DFT results

compound & space group & system & theory & volume per atom [Å^3/atom] \\
\hline
orthorhombic SiSn & Ama2, no. 40 & - & GFN1-xTB (tight binding) & 26.6 \\
tetragonal TiWO₄ & I4̄m2, no. 119 & under biaxial strain of -2.25% in the (001) plane & PBEsol & 10.4 \\
cubic SrCaTi₂O₆ & Fm3̄m, no. 225 & - & MACE-MPA-0 (machine-learned potential) & 12.0 \\
AlGaO3 & R32 & - & PBEsol & 9.2 \\